- HfO2 in Pca21, Si on Hf's site next to Y on Hf's site, charge 0, spin 1/2, about C1 symmetry, nucleus: Hf with 7 O at 2.03 to 2.37 Å, 2.05 Å from the atom with the most spin: HSE06 hybrid DFT (remark: a lower, rearranged state exists; the electron may be partly the host's own) net spin within the atom's Voronoi cell -0.007 electrons, d-orbital spin population in the atom's PAW sphere -0.008 electrons
- 4H-SiC, Si_C-Mg_Si complex, 4H polytype, charge +1, spin 1/2, on the hexagonal site of Si and the quasi-cubic site of C, about Cs symmetry, nucleus: Si with 3 C at 1.87 to 1.90 Å and 1 Si at 2.30 Å, 2.3 Å from the atom with the most spin: r²SCAN on HSE06 geometries (remark: this charge is never the stable one) net spin within the atom's Voronoi cell 0.006 electrons
- hexagonal La2O3 in P-3m1, vanadium (V, which isn't a vacancy) on La's site, charge +1, spin 1/2, about Cs symmetry, nucleus: V with 4 O at 1.77 to 1.86 Å, part of the defect and with the most spin: r²SCAN on HSE06 geometries net spin within the atom's Voronoi cell 0.931 electrons
- diamond cubic Si in Fd-3m, C on Si's site next to In on Si's site, charge 0, spin 1/2, about Cs symmetry, nucleus: Si with 4 Si at 2.34 to 2.36 Å, 3.77 Å from the atom with the most spin, mean of 2 alike: r²SCAN on HSE06 geometries (remark: the cell is far too small for this state) net spin within the atom's Voronoi cell 0.013 electrons
- HfZrO4 in Pc, Al on Hf's site next to Ga on Hf's site, polar orthorhombic phase, Hf and Zr in alternate (001) planes, charge -1, spin 1/2, about C1 symmetry, nucleus: Zr with 7 O at 2.02 to 2.31 Å, 2.22 Å from the atom with the most spin: PBEsol on HSE06 geometries (remark: this charge is never the stable one) net spin within the atom's Voronoi cell -0.006 electrons